vdW-DF3-opt2 gives WSeS (space group Pc) an exfoliation energy (E_exf) of 22.4 meV/Å².

r²SCAN+U+rVV10 gives CoHPO3·H2O (space group Pc, #7) an exfoliation energy (E_exf) of 14.0 meV/Å².

r²SCAN+U+rVV10 predicts that Mn13(As6O12)2(OH)14 (space group P-1) has an exfoliation energy (E_exf) of 11.2 meV/Å².

r²SCAN+D4 predicts that Se2 Ta4 W1 (space group I4/mmm, #139) has an exfoliation energy (E_exf) of 25.3 meV/Å² and an exfoliation energy excluding the vdW contribution of 8.3 meV/Å².

r²SCAN+rVV10 gives As1 Ge1 Si4 (space group R-3m, #166) an exfoliation energy (E_exf) of 43.2 meV/Å² and an exfoliation energy excluding the vdW contribution of 22.1 meV/Å².

r²SCAN+rVV10 predicts that 4Hb-tantalum diselenide has an exfoliation energy (E_exf) of 24.2 meV/Å² and an exfoliation energy excluding the vdW contribution of 5.7 meV/Å².

r²SCAN+rVV10 gives Cs2 La2 S3 (space group R-3m, #166) an exfoliation energy (E_exf) of 23.0 meV/Å² and an exfoliation energy excluding the vdW contribution of 18.6 meV/Å².

r²SCAN+rVV10 gives H2 Mo1 N4 Ti1 (space group Pm, #6) an exfoliation energy (E_exf) of 41.2 meV/Å².

r²SCAN+D4 predicts that F2 Nb2 O11 Ta3 (space group Amm2, #38) has an exfoliation energy (E_exf) of 20.6 meV/Å² and an exfoliation energy excluding the vdW contribution of 10.6 meV/Å².

r²SCAN+U+rVV10 predicts that Ni(NO3)2·2H2O (space group P21/c, #14) has an exfoliation energy (E_exf) of 31.8 meV/Å².

r²SCAN+D4 gives GaAlIr2Te8 (space group P2/m) an exfoliation energy (E_exf) of 34.7 meV/Å² and an exfoliation energy excluding the vdW contribution of 19.4 meV/Å².

r²SCAN+rVV10 gives Mo1 Po2 (space group P63/mmc, #194) an exfoliation energy (E_exf) of 24.5 meV/Å², an isolated-layer ionization energy IE (work function if metallic) of 4.51 eV, a total magnetic moment per area of an isolated single layer of 0 μB per nm², a computed minimum vertical gap of the isolated monolayer minus its band gap of 0.00 eV and a computed Eg(monolayer) − Eg(bulk) of 0.28 eV.